the gas-phase dissociation NHtBu → (CH3)2CNH + CH3 (parent molecule: tert-butylaminyl radical) was studied in CCSD(T)//ωB97X-D3(BJ) (remark: not checked against measurements), where its BDE(0 K) equals 0.59 eV.
An O atom (bonded to 4 Zn; 3.13 Å from the defect) at an O vacancy (charge 0; the missing O was bonded to 4 Zn; nearest metals Zn at 1.6 Å, Zn at 1.7 Å, Zn at 1.7 Å, Zn at 1.9 Å and Zn at 3.7 Å) in amorphous gallium zinc oxide with an atomic Ga:Zn ratio of 1:5 was studied in r²SCAN (remark: such values missed their lab check; a learned potential made the glass; the sign means little, as η is near 1), where its ¹⁷O quadrupolar coupling constant C_Q equals -2.05 MHz and its asymmetry parameter η of the electric field gradient tensor equals 0.91.
Y substituting for In at an intrinsic stacking fault (ISF) on (111) in InSb (indium antimonide) in F-43m (charge state 0, relative to its bulk site) was studied in HSE06 on r2SCAN geometries (VASP) (remark: not checked against measurements), where its site energy ΔE in a hexagonal (h) stacking environment, 0.5 Å from the centre of the planar defect towards the cation-terminated face equals -0.099 eV and its site energy at 3.3 Å from the fault center toward the anion face (hexagonal stacking) equals -0.062 eV.
An ordered monolayer of the phosphonic acid C6H7O3P (R-PO(OH)2 → RPO3* + H2, R = phenyl) on bare (110)-oriented molybdenum surface was studied in rev-vdW-DF2 (remark: not checked against measurements; a small difference, which magnifies errors), where its reaction energy ΔE_r per molecule inserted into the monolayer (from 3.58 to 4.09 molecules/nm², negative if downhill) equals -3.3 eV and its reaction energy ΔE_r per molecule inserted into the monolayer (from 4.09 to 4.77 molecules/nm², negative if downhill) equals -1.2 eV.
Within r²SCAN, an In atom (with a share of the trapped electrons; neighbours O at 2.13, 2.15 and 2.18 Å; nearest metal Ga at 2.95 Å; 4.61 Å from the defect) at interstitial H (charge -1; as a hydroxyl; nearest metals Ga at 2.2 Å, Ga at 2.5 Å, Ga at 2.7 Å, Zn at 2.8 Å and In at 3.0 Å) in amorphous InGaZnO4 (remark: not checked against measurements; a learned potential made the glass; metals trap two of the electrons, and in HSE06 such forms are almost never as stable as charge +1; includes a lasting rearrangement of the glass; without the cell's charged background, about 0.2 eV higher per unit of positive charge; with the core hole its sign may differ) is found to have an initial-state indium 1s core-electron binding energy minus its mean value in the film without defects of 0.19 eV and an initial-state In 1s core-level shift (CLS) from the same atom's binding energy in the pristine structure of 0.54 eV.
Within PBEsol ΔSCF on r2SCAN+rVV10 geometries, a surface Si atom (bonded to 3 O, and to Cl of the adsorbate; 1.5 Å below the adsorbate-free surface's top heavy atom) beside reacted BCl3 (split into BCl2 (on O) and Cl (on Si)) on dried a-SiO2 slab with a free OH coverage of 1.4 nm⁻² and strained Si exposed at the surface (surface coverage 0.69 nm⁻²) (remark: its lab check passed, but had no case like this; one small patch, and a learned potential made the glass; the surface is metastable, as it has a lower form; other products may be lower) is found to have a Si 2p3/2 core-level binding energy (CLBE, from the surface's pre-adsorption vacuum level, aligned to one measured peak) of 108.92 eV and a ΔBE(Si 2p3/2) vs. the substrate peak of 0.34 eV.
Mn at the Al position in α-alumina (defect density 1e20 cm-3, -1 charge state, 5 unpaired spins, electron-phonon scattering not included) was studied in r2SCAN + T-matrix and Boltzmann transport (remark: this method missed its lab check on dopants that give free carriers; the defect's scattering is probably a little low; leaves out scattering by the defect's spin or reorientation), where its average phonon-defect relaxation rate 1/τ at 2 THz, force-constant change only equals 0.19 ns⁻¹, its average phonon-defect relaxation rate 1/τ at 3 THz, force-constant change only equals 0.99 ns⁻¹, its average phonon-defect relaxation rate 1/τ at 4 THz, force-constant change only equals 3.5 ns⁻¹, its average phonon-defect relaxation rate 1/τ at 6 THz, force-constant change only equals 41 ns⁻¹, its average phonon-defect relaxation rate 1/τ at 8 THz, force-constant change only equals 86 ns⁻¹ and its average phonon-defect relaxation rate 1/τ at 12 THz, force-constant change only equals 110 ns⁻¹.
GaN (wurtzite), Dy content 4.17% of cation sites (no applied stress, one SQS realization with cell contents Ga46Dy2N48) was studied in r2SCAN+rVV10 (remark: this method missed its lab check), where its ε_∞,⊥ equals 5.50 and its ε_∞ parallel to c equals 5.65.